[r2SCAN meta-GGA] OSi2≡Si• centre near the SiO₂ interface on Si(001) (model 3), 0.7 Å into the Si from interface 2, total charge -1, reaction: Si-H + H in a bond of the channel → bare Si + H2 (remark: one path at one site in one model; the bonds that change differ from those named; more than one step, with one saddle converged; the same calculation in HSE06 missed its lab check): energy of the transition state relative to the neutral dangling bond alone, H2 in the gas and an electron at the conduction edge of Si = 1.03 eV